Computed values

Lu2InSe (lutetium indium selenide) [#166] by hybrid DFT (HSE06) → DOS near EF (about ±0.2 eV) 0.356 states/eV per atom, average Fermi velocity 6.387 10⁵ m/s
Co2Si (cobalt silicide) [#225], +1% equibiaxial strain in (001) by DFT (LDA) → DOS near EF (about ±0.2 eV) 1.478 states/eV per atom, average Fermi velocity 2.946 10⁵ m/s, degree of spin polarisation around EF -24.34 %, largest single-site spin moment (m_max) 0.193 Bohr magnetons, E_strain 2.147 meV atom⁻¹, mean in-plane stress σ∥ (positive = tensile) 3.020 GPa
Pt-Pd-Ni compound PtPdNi4 [#216] by DFT (r2SCAN) → DOS near EF (about ±0.2 eV) 1.451 states/eV per atom, degree of spin polarisation around EF -83.32 %, Voigt–Reuss–Hill shear modulus 28.89 GPa, Hill-averaged Young's modulus 82.94 GPa, elastic tensor component C11 287.5 GPa, elastic tensor component C12 177.4 GPa
BaAl [Imma] by WC → DOS near EF (about ±0.2 eV) 0.682 states/eV per atom, average Fermi velocity 4.642 10⁵ m/s
CuSn2Sb [R-3m], on the lattice of AuSn2Sb by DFT (LDA) → DOS near EF (about ±0.2 eV) 0.514 states/eV per atom, average Fermi velocity 8.866 10⁵ m/s
FeCo2NiN [P4/mmm] by hybrid DFT (HSE06) → DOS near EF (about ±0.2 eV) 0.153 states/eV per atom, degree of spin polarisation around EF -53.92 %, Voigt–Reuss–Hill shear modulus 80.26 GPa, Hill-averaged Young's modulus 209.9 GPa, elastic tensor component C11 356.9 GPa, elastic tensor component C12 131.5 GPa
BaIn2Ga2 [I4/mmm] by OFR2 → DOS near EF (about ±0.2 eV) 0.222 states/eV per atom
ordered Ni2Ge0.5Si0.5 [#123] by rev-vdW-DF2 → DOS near EF (about ±0.2 eV) 0.373 states/eV per atom
Ru-Ag-Cu compound Ru2AgCu5 [#123] by LDA (VWN) → DOS near EF (about ±0.2 eV) 0.576 states/eV per atom
Ti2W3CN4 [#156] by DFT-PBEsol → DOS near EF (about ±0.2 eV) 0.392 states/eV per atom, Voigt–Reuss–Hill shear modulus 229.9 GPa, Hill-averaged Young's modulus 565.8 GPa, elastic tensor component C11 665.1 GPa, elastic tensor component C12 195.4 GPa, elastic tensor component C13 157.2 GPa
Hf2CAs [#194] by rev-vdW-DF2 → DOS near EF (about ±0.2 eV) 0.525 states/eV per atom
Ir-Ni compound Ir4Ni [#166] by BEEF-vdW → DOS near EF (about ±0.2 eV) 1.272 states/eV per atom
CaNiGeH [#129] by DFT (LDA) → DOS near EF (about ±0.2 eV) 0.348 states/eV per atom
Nb-Ta-W-Mo compound NbTaWMo [#47] by HSEsol → DOS near EF (about ±0.2 eV) 0.597 states/eV per atom, average Fermi velocity 7.343 10⁵ m/s
Sc3Pd2Ga3Si (scandium palladium gallium silicide) [#189] by DFT-PBEsol (remark: doubtful) → DOS near EF (about ±0.2 eV) 0.380 states/eV per atom
YTiCu2 [P4/mmm] by PBEsol+SOC → DOS near EF (about ±0.2 eV) 1.126 states/eV per atom, largest single-site spin moment (m_max) 0.366 Bohr magnetons, largest magnitude of the atomic orbital moment μL 0.002 Bohr magnetons
Sn3PbSi2 (tin lead silicide) [#44], +2.4% equibiaxial strain in (100) by BEEF-vdW → DOS near EF (about ±0.2 eV) 0.187 states/eV per atom, E_strain 7.115 meV atom⁻¹, mean in-plane stress σ∥ (positive = tensile) 1.358 GPa
TaHfInC (tantalum hafnium indium carbide) [#164] by rev-vdW-DF2 → DOS near EF (about ±0.2 eV) 0.264 states/eV per atom
Nb-Ag-Co compound NbAgCo4 [#216], lattice parameters set to NbAgCu4 values by HSEsol → DOS near EF (about ±0.2 eV) 0.524 states/eV per atom, degree of spin polarisation around EF -45.81 %, largest single-site spin moment (m_max) 2.044 Bohr magnetons
AuZn5 [P-62m], -0.5% biaxial strain in the (0001) plane by DFT (r2SCAN) → DOS near EF (about ±0.2 eV) 0.166 states/eV per atom, E_strain 0.512 meV atom⁻¹, mean in-plane stress σ∥ (positive = tensile) -0.989 GPa
Ti3Pt4 [I4/mmm], +0.8% uniaxial strain along [100] by hybrid DFT (HSE06) → DOS near EF (about ±0.2 eV) 0.491 states/eV per atom, E_strain 0.369 meV atom⁻¹, uniaxial stress (+ tensile, − compressive) 0.938 GPa
SrGa2Si2 (strontium gallium silicide) [#164] by MS-B86bl → DOS near EF (about ±0.2 eV) 0.168 states/eV per atom
Ta-Ir-Zn compound TaIrZn [#44] by DFT-PBEsol → DOS near EF (about ±0.2 eV) 0.564 states/eV per atom, average Fermi velocity 4.754 10⁵ m/s, Voigt–Reuss–Hill shear modulus 80.39 GPa, Hill-averaged Young's modulus 216.7 GPa, Drude plasma energy ħω_p averaged over directions 4.979 eV, (ρλ)_avg over directions 10.59 10⁻¹⁶ Ω m²
W-Ta-Mo compound WTa2Mo6 [#162] by DFT-PBEsol → DOS near EF (about ±0.2 eV) 0.482 states/eV per atom
Ta-W compound TaW5 [#65] by r²SCAN+D3(BJ) → DOS near EF (about ±0.2 eV) 0.341 states/eV per atom
RhGe2 [I4/mcm] by DFT (LDA) → DOS near EF (about ±0.2 eV) 0.403 states/eV per atom
Pd-Au-In compound Pd2Au3In3 [#189] by PBEsol+SOC → DOS near EF (about ±0.2 eV) 0.248 states/eV per atom
HfTiSe2Te2 [#10], uniaxial strain ∥ [010]: +2%, transverse dimensions constant by DFT (LDA) → DOS near EF (about ±0.2 eV) 0.310 states/eV per atom, E_strain 2.741 meV atom⁻¹, uniaxial stress (+ tensile, − compressive) 1.772 GPa
ZrNi2Ge (zirconium nickel germanide) [#194] by LAK → DOS near EF (about ±0.2 eV) 0.694 states/eV per atom
Mo-Ir-Zn compound Mo2IrZn [#123], lattice parameters set to Fe2IrZn values by PBEsol+SOC → DOS near EF (about ±0.2 eV) 0.727 states/eV per atom
PbHgS2 [Amm2] by r²SCAN+rVV10 → DOS near EF (about ±0.2 eV) 0.347 states/eV per atom, average Fermi velocity 3.430 10⁵ m/s
LaNiP (lanthanum nickel phosphide) [#109], lattice parameters set to LaNiAs values by DFT-PBEsol → DOS near EF (about ±0.2 eV) 0.531 states/eV per atom